compound, theory, closest Ta–Ta separation [Å]
alpha-Ta, rev-vdW-DF2, 2.857